crystal & space group & case & theory & remark & result \\
\hline
rhombohedral MgZnO$_2$ & R3m & biaxially strained by +1% in the (0001) plane & rigid-ion Morse (force field) & - & energy relative to the unstrained cell 1.712 meV/atom; mean in-plane stress, positive in tension 2.286 GPa \\
15R-ZnS & - & (0001) biaxial strain, ε$_∥$ = +4.5%, ε$_⊥$ = 0 & DFT-LDA & - & energy relative to the unstrained cell 43.59 meV/atom; mean in-plane stress, positive in tension 7.509 GPa \\
rhombohedral Cd$_4$MgS$_4$Se & R3m & (11-20) biaxial strain, ε$_∥$ = +2.4%, ε$_⊥$ = 0 & PBEsol+D3 & - & energy relative to the unstrained cell 12.62 meV/atom; mean in-plane stress, positive in tension 3.309 GPa \\
rhombohedral MgTe & R3m & biaxially strained by -1% in the (0001) plane & r2SCAN meta-GGA & - & energy relative to the unstrained cell 1.431 meV/atom; mean in-plane stress, positive in tension -0.685 GPa \\
trigonal Mg$_2$SiO$_4$ & P-3m1 & biaxially strained by +1% in the (0001) plane & PET-OMAD-S (machine-learned potential) & - & energy relative to the unstrained cell 1.493 meV/atom; mean in-plane stress, positive in tension 2.236 GPa \\
tetragonal CuIn$_2$AsSe$_2$ & I-4m2 & biaxially strained by +3% in the (001) plane & PBEsol+SOC & - & energy relative to the unstrained cell 8.834 meV/atom; mean in-plane stress, positive in tension 1.820 GPa \\
monoclinic Ga$_2$AlP$_2$As & Cm & uniaxial [100] strain of -0.8% & r2SCAN meta-GGA & - & energy relative to the unstrained cell 0.577 meV/atom; uniaxial stress, positive in tension -1.093 GPa \\
KRb3Sr4Bi4 & I4mm & +3.6% biaxial strain in the (001) plane, other dimensions held & SevenNet-0+D3(BJ) (machine-learned potential) & doubtful: it relaxed to a cell whose proportions differ from the given one's by over 8% & energy relative to the unstrained cell 12.27 meV/atom; mean in-plane stress, positive in tension 1.090 GPa \\